Calculated properties

| compound | symmetry | theory | result |
|---|---|---|---|
| Na2SmSbS4 | P2/m | r2SCAN | electron effective mass along b 0.20 mₑ; effective mass m_n* for electrons 2° away from the a axis 0.64 mₑ; electron m* at 2° relative to the a–b plane normal 1.0 mₑ |
| LiEuSiO4 | P21/c | r2SCAN | electron effective mass along [100] 9.4 mₑ; electron effective mass along b 38 mₑ; conduction-band effective mass normal to the (001) plane 43 mₑ |